Calculated properties

formula & case & method & remark & result \\
\hline
amorphous In-Ga-Zn oxide (In:Ga:Zn = 2:1:3) & O atom (neighbours Ga at 1.89 Å (which has 5 O), In at 2.07 Å (5 O), In at 2.13 Å (6 O)), defect-free, quenched sample 4, 1 eV broadening, energy scale calibrated to ZnO's measured peak & r²SCAN with half a core hole & such values missed their lab check; a learned potential made the glass & oxygen K-edge XAS onset (0.25 Mb cross-section threshold) 532.09 eV; centroid energy of the O K-edge absorption spectrum between 528 and 548 eV 538.90 eV; photon energy of the 1st of 2 absorption maxima at the oxygen K edge 534.3 eV; O K-edge NEXAFS peak energy (2nd peak out of 2) 538.1 eV \\
amorphous InGaZnO4 of low density (4.75 g/cm³) & O atom (neighbours Ga at 1.83 Å (which has 4 O), Ga at 1.93 Å (5 O), Ga at 1.99 Å (5 O); 2.71 Å from the defect) at an O vacancy (charge +2; the missing O was bonded to 1 In and 2 Ga; nearest metals In at 2.0 Å, Ga at 2.7 Å, Ga at 3.0 Å, Ga at 3.2 Å and Ga at 3.7 Å), 1 eV broadening, energy scale calibrated to ZnO's measured peak & r²SCAN with a full core hole & such values missed their lab check; a learned potential made the glass; includes a lasting rearrangement of the glass & oxygen K-edge XAS onset (0.25 Mb cross-section threshold) 532.15 eV; centroid energy of the O K-edge absorption spectrum between 528 and 548 eV 538.88 eV; photon energy of the 1st of 4 absorption maxima at the oxygen K edge 534.9 eV; O K-edge NEXAFS peak energy (2nd peak out of 4) 537.1 eV; oxygen K-edge NEXAFS peak position (3rd peak out of 4) 540.3 eV; O K-edge NEXAFS peak position (4th of 4) 544.5 eV \\
amorphous Ga-Zn oxide (Ga:Zn = 5:1) & O atom (neighbours Ga at 1.82 Å (which has 4 O), Zn at 1.99 Å (5 O), Zn at 2.04 Å (6 O), Ga at 2.29 Å (5 O)), defect-free, quenched sample 3, 1 eV broadening, energy scale calibrated to ZnO's measured peak & r²SCAN with a full core hole & such values missed their lab check; a learned potential made the glass & oxygen K-edge XAS onset (0.25 Mb cross-section threshold) 532.12 eV; centroid energy of the O K-edge absorption spectrum between 528 and 548 eV 538.83 eV; photon energy of the 1st of 2 absorption maxima at the oxygen K edge 534.7 eV; O K-edge NEXAFS peak energy (2nd peak out of 2) 541.1 eV \\
amorphous indium gallium zinc oxide with an atomic ratio of In:Ga:Zn = 1:3:2 & O atom (neighbours Zn at 1.93 Å (which has 5 O), Ga at 1.94 Å (3 O), Zn at 2.10 Å (4 O), Zn at 2.10 Å (4 O); 3.27 Å from the defect) at an O vacancy (charge 0; the missing O was bonded to 2 Ga and 2 Zn; nearest metals Zn at 1.5 Å, Ga at 1.5 Å, Zn at 2.3 Å, Ga at 2.3 Å and Ga at 3.5 Å), smeared by 1 eV, energy axis anchored to the peak position measured for ZnO & r²SCAN with half a core hole & such values missed their lab check; a learned potential made the glass & oxygen K-edge XAS onset (0.25 Mb cross-section threshold) 532.01 eV; centroid energy of the O K-edge absorption spectrum between 528 and 548 eV 538.85 eV; photon energy of the 1st of 2 absorption maxima at the oxygen K edge 535.0 eV; O K-edge NEXAFS peak energy (2nd peak out of 2) 543.9 eV \\
amorphous Ga-Zn oxide (Ga:Zn = 1:5) & O atom (neighbours Ga at 1.83 Å (which has 4 O), Zn at 1.96 Å (4 O), Zn at 1.99 Å (4 O), Zn at 2.44 Å (5 O)), defect-free, quenched sample 7, 1 eV broadening, energy scale calibrated to ZnO's measured peak & r²SCAN with a full core hole & such values missed their lab check; a learned potential made the glass & oxygen K-edge XAS onset (0.25 Mb cross-section threshold) 532.05 eV; centroid energy of the O K-edge absorption spectrum between 528 and 548 eV 538.61 eV; photon energy of the 1st of 2 absorption maxima at the oxygen K edge 534.6 eV; O K-edge NEXAFS peak energy (2nd peak out of 2) 539.0 eV \\
amorphous indium gallium zinc oxide with an atomic ratio of In:Ga:Zn = 1:4:1 & O atom (neighbours Ga at 1.81 Å (which has 4 O), Zn at 1.88 Å (4 O), Zn at 2.05 Å (4 O); 2.63 Å from the defect) at an O vacancy (charge +2; the missing O was bonded to 2 In and 1 Ga; nearest metals In at 2.3 Å, Ga at 2.7 Å, In at 2.8 Å, Ga at 3.1 Å and Ga at 3.3 Å), smeared by 1 eV, energy axis anchored to the peak position measured for ZnO & r²SCAN with a full core hole & such values missed their lab check; a learned potential made the glass & oxygen K-edge XAS onset (0.25 Mb cross-section threshold) 531.57 eV; centroid energy of the O K-edge absorption spectrum between 528 and 548 eV 538.57 eV; photon energy of the 1st of 4 absorption maxima at the oxygen K edge 534.4 eV; O K-edge NEXAFS peak energy (2nd peak out of 4) 537.6 eV; oxygen K-edge NEXAFS peak position (3rd peak out of 4) 544.1 eV; O K-edge NEXAFS peak position (4th of 4) 546.2 eV \\
In$_2$O$_3$ with an amorphous structure & O atom (neighbours In at 2.05 Å (which has 6 O), In at 2.13 Å (6 O), In at 2.14 Å (6 O)), quenched structure 6, no defects, broadening of 1 eV, energy axis shifted so the ZnO peak matches experiment & r²SCAN with half a core hole & such values missed their lab check; a learned potential made the glass & oxygen K-edge XAS onset (0.25 Mb cross-section threshold) 531.20 eV; centroid energy of the O K-edge absorption spectrum between 528 and 548 eV 538.34 eV; photon energy of the 1st of 3 absorption maxima at the oxygen K edge 533.3 eV; O K-edge NEXAFS peak energy (2nd peak out of 3) 536.8 eV; oxygen K-edge NEXAFS peak position (3rd peak out of 3) 538.8 eV \\
amorphous ternary oxide containing gallium and zinc in a mole ratio of 2 to 1 & O atom (of a hydroxyl; neighbours Ga at 1.89 Å (which has 4 O), Ga at 2.14 Å (5 O); H at 0.979 Å; 0.98 Å from the defect) at interstitial H (charge +1; as a hydroxyl; nearest metals Ga at 2.3 Å, Ga at 2.6 Å, Ga at 2.7 Å, Ga at 3.1 Å and Ga at 3.3 Å), smeared by 1 eV, energy axis anchored to the peak position measured for ZnO & r²SCAN with half a core hole & such values missed their lab check; a learned potential made the glass; includes a lasting rearrangement of the glass & oxygen K-edge XAS onset (0.25 Mb cross-section threshold) 533.89 eV; centroid energy of the O K-edge absorption spectrum between 528 and 548 eV 540.13 eV; photon energy of the 1st of 2 absorption maxima at the oxygen K edge 536.8 eV; O K-edge NEXAFS peak energy (2nd peak out of 2) 540.1 eV \\
amorphous indium gallium zinc oxide with an atomic ratio of In:Ga:Zn = 3:2:1 & O atom (neighbours Ga at 1.88 Å (which has 4 O), Ga at 2.01 Å (5 O), In at 2.13 Å (5 O), In at 2.45 Å (5 O); 3.39 Å from the defect) at an O vacancy (charge 0; the missing O was bonded to 1 In, 1 Ga and 2 Zn; nearest metals In at 1.7 Å, Zn at 1.9 Å, Zn at 2.2 Å, Ga at 2.6 Å and In at 3.6 Å), smeared by 1 eV, energy axis anchored to the peak position measured for ZnO & r²SCAN with a full core hole & such values missed their lab check; a learned potential made the glass; includes a lasting rearrangement of the glass & oxygen K-edge XAS onset (0.25 Mb cross-section threshold) 532.50 eV; centroid energy of the O K-edge absorption spectrum between 528 and 548 eV 538.41 eV; photon energy of the 1st of 3 absorption maxima at the oxygen K edge 534.1 eV; O K-edge NEXAFS peak energy (2nd peak out of 3) 537.8 eV; oxygen K-edge NEXAFS peak position (3rd peak out of 3) 546.8 eV \\
amorphous indium gallium zinc oxide with an atomic ratio of In:Ga:Zn = 1:1:4 & O atom (neighbours Zn at 2.00 Å (which has 4 O), Zn at 2.02 Å (4 O), In at 2.21 Å (5 O), In at 2.34 Å (6 O)), quenched structure 5, no defects, broadening of 1 eV, energy axis shifted so the ZnO peak matches experiment & LAK with a full core hole on r²SCAN geometries & such values missed their lab check; a learned potential made the glass & oxygen K-edge XAS onset (0.25 Mb cross-section threshold) 531.54 eV; centroid energy of the O K-edge absorption spectrum between 528 and 548 eV 538.02 eV; photon energy of the 1st of 2 absorption maxima at the oxygen K edge 533.0 eV; O K-edge NEXAFS peak energy (2nd peak out of 2) 536.5 eV \\
amorphous ternary oxide containing gallium and zinc in a mole ratio of 1 to 1 & O atom (neighbours Ga at 1.83 Å (which has 4 O), Zn at 1.94 Å (4 O), Zn at 2.02 Å (4 O); 3.4 Å from the defect) at an O vacancy (charge 0; the missing O was bonded to 1 Ga and 3 Zn; nearest metals Ga at 1.6 Å, Zn at 1.8 Å, Zn at 2.5 Å, Zn at 2.7 Å and Ga at 3.6 Å), smeared by 1 eV, energy axis anchored to the peak position measured for ZnO & r²SCAN with half a core hole & such values missed their lab check; a learned potential made the glass & oxygen K-edge XAS onset (0.25 Mb cross-section threshold) 531.54 eV; centroid energy of the O K-edge absorption spectrum between 528 and 548 eV 539.15 eV; photon energy of the 1st of 3 absorption maxima at the oxygen K edge 534.7 eV; O K-edge NEXAFS peak energy (2nd peak out of 3) 538.0 eV; oxygen K-edge NEXAFS peak position (3rd peak out of 3) 543.5 eV \\
amorphous ternary oxide containing indium and zinc in a mole ratio of 5 to 1 & O atom (neighbours In at 2.07 Å (which has 6 O), In at 2.07 Å (5 O), In at 2.11 Å (6 O)), quenched structure 1, no defects, broadening of 1 eV, energy axis shifted so the ZnO peak matches experiment & r²SCAN with half a core hole & such values missed their lab check; a learned potential made the glass & oxygen K-edge XAS onset (0.25 Mb cross-section threshold) 530.88 eV; centroid energy of the O K-edge absorption spectrum between 528 and 548 eV 538.54 eV; photon energy of the 1st of 4 absorption maxima at the oxygen K edge 532.8 eV; O K-edge NEXAFS peak energy (2nd peak out of 4) 538.7 eV; oxygen K-edge NEXAFS peak position (3rd peak out of 4) 542.5 eV; O K-edge NEXAFS peak position (4th of 4) 547.5 eV \\
amorphous indium gallium zinc oxide with an atomic ratio of In:Ga:Zn = 2:3:1 & O atom (neighbours Ga at 1.83 Å (which has 4 O), Ga at 1.85 Å (4 O), In at 2.19 Å (6 O)), quenched structure 1, no defects, broadening of 1 eV, energy axis shifted so the ZnO peak matches experiment & r²SCAN with half a core hole & such values missed their lab check; a learned potential made the glass & oxygen K-edge XAS onset (0.25 Mb cross-section threshold) 532.62 eV; centroid energy of the O K-edge absorption spectrum between 528 and 548 eV 539.00 eV; E$_{peak}$ of the O K-edge absorption (single peak) 536.1 eV \\
amorphous ternary oxide containing indium and zinc in a mole ratio of 1 to 2 & O atom (neighbours Zn at 1.97 Å (which has 4 O), Zn at 1.97 Å (5 O), In at 2.16 Å (5 O), In at 2.21 Å (5 O); 3.61 Å from the defect) at an O vacancy (charge +2; the missing O was bonded to 2 In and 2 Zn; nearest metals Zn at 2.1 Å, Zn at 2.3 Å, In at 2.4 Å, In at 2.4 Å and Zn at 2.8 Å), smeared by 1 eV, energy axis anchored to the peak position measured for ZnO & LAK with a full core hole on r²SCAN geometries & such values missed their lab check; a learned potential made the glass; includes a lasting rearrangement of the glass & oxygen K-edge XAS onset (0.25 Mb cross-section threshold) 531.74 eV; centroid energy of the O K-edge absorption spectrum between 528 and 548 eV 538.28 eV; photon energy of the 1st of 2 absorption maxima at the oxygen K edge 535.4 eV; O K-edge NEXAFS peak energy (2nd peak out of 2) 541.6 eV \\
amorphous ternary oxide containing indium and zinc in a mole ratio of 1 to 5 & O atom (neighbours Zn at 1.95 Å (which has 4 O), Zn at 1.96 Å (4 O), Zn at 1.96 Å (4 O), Zn at 2.01 Å (4 O)), quenched structure 4, no defects, broadening of 1 eV, energy axis shifted so the ZnO peak matches experiment & r²SCAN with a full core hole & such values missed their lab check; a learned potential made the glass & oxygen K-edge XAS onset (0.25 Mb cross-section threshold) 532.21 eV; centroid energy of the O K-edge absorption spectrum between 528 and 548 eV 538.62 eV; photon energy of the 1st of 3 absorption maxima at the oxygen K edge 535.3 eV; O K-edge NEXAFS peak energy (2nd peak out of 3) 543.0 eV; oxygen K-edge NEXAFS peak position (3rd peak out of 3) 546.5 eV \\
amorphous ternary oxide containing gallium and zinc in a mole ratio of 1 to 2 & O atom (neighbours Ga at 1.83 Å (which has 4 O), Zn at 1.88 Å (4 O), Zn at 1.92 Å (4 O); 3.75 Å from the defect) at an O vacancy (charge +2; the missing O was bonded to 1 Ga and 2 Zn; nearest metals Zn at 2.4 Å, Ga at 2.4 Å, Zn at 3.0 Å, Zn at 3.2 Å and Zn at 3.5 Å), smeared by 1 eV, energy axis anchored to the peak position measured for ZnO & r²SCAN with half a core hole & such values missed their lab check; a learned potential made the glass & oxygen K-edge XAS onset (0.25 Mb cross-section threshold) 531.99 eV; centroid energy of the O K-edge absorption spectrum between 528 and 548 eV 539.13 eV; photon energy of the 1st of 3 absorption maxima at the oxygen K edge 536.9 eV; O K-edge NEXAFS peak energy (2nd peak out of 3) 538.8 eV; oxygen K-edge NEXAFS peak position (3rd peak out of 3) 544.6 eV \\